{"formula": "diffusion of the pair of substitutional Cl and a vacancy on Co sites along the coincidence interface of Si-terminated CoSi2(111) with β-Si3N4(0001)", "case": "near-coincidence 4:1 cell, rotated through 0°, Si3N4 layer under -1.2% and -1.2% in-plane strain", "xc": "DFT (r2SCAN)", "remark": "this method missed its lab check; an idealized interface; a path might leave an antisite behind; depends on the coverage, as the cell is narrow", "lowest activation energy for migration along the boundary minus that in the bulk [eV]": 0.17, "migration barrier in the easiest direction minus the bulk's, plus the segregation energy [eV]": -1.21}
{"formula": "clean Ru(0001) surface", "case": "band of the C-H stretch of CH3 bonded to N (the 5th highest in wavenumber of 7 such; 2 modes per cell) at the reacting site after the step Ta(NMe2)5 → Ta(NMe2)4* + NMe2*, 1.0 nm² surface cell", "xc": "rev-vdW-DF2", "remark": "not checked against measurements; the product may have lower forms", "IR band intensity per simulation cell (electric field along the surface normal) [km/mol]": 0.6}
{"formula": "amorphous InGaZnO4 surface model (OH coverage = 6.9 nm⁻²)", "case": "band of the rock of CH3 bonded to C (mixed with the rock of CH2 bonded to C and N; the higher in wavenumber of 2 such; one mode per cell) at the reacting site before the step O-H* + O-SiH2(NEt2)* → (O)2SiH2* + HNEt2 (earlier: SiH2(NEt2)2 binds at O-H and loses NEt2 as HNEt2), 1.2 nm² surface cell", "xc": "DFT-PBEsol", "remark": "such values missed their lab check in r2SCAN+rVV10; one small patch, and a learned potential made the glass", "harmonic wavenumber [cm-1]": 1085}
{"formula": "Ir(111), with a quarter layer of O in fcc hollows (2×2)", "case": "Cl atom (in Cl4Nb; bonded to Nb) of reacted NbCl5 (split into Cl4Nb (on Ir and O) and Cl (on Ir)), coverage 0.98 per nm²", "xc": "r2SCAN ΔSCF on r2SCAN+rVV10 geometries", "remark": "not checked against measurements; other products may be lower", "ΔE_B(Cl 2p3/2) + Φ(adsorbate-free surface), relative to the average over 5 Cl bonded to Nb in gaseous NbCl5 [eV]": -2.60, "initial-state part of the Cl 2p3/2 shift (relative to Cl bonded to Nb in gaseous NbCl5, a mean over 5 such atoms, after adding the adsorbate-free surface's work function) [eV]": -0.72, "final-state (screening) part of the Cl 2p3/2 shift (relative to Cl bonded to Nb in gaseous NbCl5, a mean over 5 such atoms, after adding the adsorbate-free surface's work function) [eV]": -1.88}
{"formula": "GeSe2 in non-crystalline form", "case": "one H2O molecule", "xc": "transition-state theory on rev-vdW-DF2 on r2SCAN+rVV10 geometries", "remark": "not checked against measurements; a learned potential made the glass; may hold only below about 10^3 Pa; uncertain by an order of magnitude or more; a real film may be far more permeable; in some cells a lower path may be missing, or the top is approximate, as no saddle converged, or one of the path's saddles is unconfirmed, so the barrier may be too low", "5-cell median of log₁₀ permeability at 25 °C in the dilute limit, with permeability in mol·m/(m²·s·Pa)": -16.5}
{"formula": "gaseous PCl2(NEtMe)", "case": "name: dichloro(ethylmethylamino)phosphine", "xc": "G0W0@ωB97X-D3(BJ)//ωB97X-D3(BJ)", "IE of occupied level 1, numbered from the top with degenerate levels merged [eV]": 9.6, "IE of occupied level 2, numbered from the top with degenerate levels merged [eV]": 9.9, "IE of occupied level 3, numbered from the top with degenerate levels merged [eV]": 11.2, "IE of occupied level 4, numbered from the top with degenerate levels merged [eV]": 11.7, "IE of occupied level 5, numbered from the top with degenerate levels merged [eV]": 12.0, "IE of occupied level 6, numbered from the top with degenerate levels merged [eV]": 12.9}
{"formula": "amorphous indium zinc oxide with an atomic In:Zn ratio of 1:3", "case": "O atom (bonded to 5 Zn at 1.96 to 2.21 Å), defect-free, melt-quenched sample 5", "xc": "HSE06 on r2SCAN geometries", "remark": "such values missed their lab check; a learned potential made the glass", "C_Q(¹⁷O) [MHz]": 2.12}
{"formula": "SiMe3Cl adsorbed on zinc-blende ZnS(110), with one H2S for each top Zn, a third of them split into SH and H", "case": "not dissociated, surface concentration 0.82E14 cm-2", "xc": "rev-vdW-DF2//r2SCAN+rVV10", "remark": "not checked against measurements", "E_ads (negative for stable adsorption) [eV]": -0.40}
{"formula": "NH2/NH-terminated β-Si3N4(0001) (6.0 and 6.0 nm⁻², respectively)", "case": "reaction N-H* + BEt3 → N-BEt2* + C2H6 (first ligand exchange), cell area 1.50 nm²", "xc": "HSE06-D3(BJ)//r2SCAN+rVV10 with a ωB97M-V cluster correction", "remark": "r2SCAN+rVV10 missed its lab check on barriers", "forward barrier from the adsorbed state [eV]": 1.72, "saddle-point energy relative to the reactant asymptote [eV]": 0.70, "reverse barrier height measured from the adsorbed product state [eV]": 2.48, "effective barrier with desorption included (largest climb from any state to a later one along the reaction path) [eV]": 1.72}
{"formula": "amorphous Ni50Zr50 with one Ni atom replaced by Hf", "case": "site average", "xc": "DFT (r2SCAN)", "remark": "not checked against measurements; a learned potential made the glass; only 2 sites gave a value", "site-substitution energy against elemental bulk Hf and Ni [eV]": 1.88}
{"formula": "slab model of the orthorhombic Pca21 Hf0.5Zr0.5O2 (010) surface (free-standing, 6 cation layers)", "case": "polar axis c, Hf and Zr in alternate planes, 2×1 cell, bare, doped with 1 Ge for Hf per 53 Å² cell, dopants in the second cation layer", "xc": "one-shot HSE06 on r2SCAN+rVV10 orbitals and geometries", "remark": "the same calculation in r2SCAN+rVV10 missed its lab check", "Ge segregation energy relative to the film center, negative when favorable [eV per Ge]": -0.560}
{"formula": "ZnSnO3 in non-crystalline form", "case": "reaction Zn-O + HF → Zn-F + H-O of one molecule with one Zn-O bond, attack on Zn in one ZnO4 unit, breaking a representative 1.93 Å bond to O with 3 Zn and 1 Sn neighbors at 110°, 119° and 126° to that bond", "xc": "r2SCAN+rVV10", "remark": "this method missed its lab check on reaction energies; a learned potential made the glass; other bonds change too; the search is unsure in glasses with a metal; the molecule falls apart with no barrier; the attacked bond doesn't fully break", "G(products) − G(reactants) at 25 °C with each gas at 1 bar [eV]": -0.09, "G(products) − G(reactants) at 400 °C with each gas at 1 bar [eV]": 0.51, "G(products) − G(reactants) at 900 °C with each gas at 1 bar [eV]": 1.27}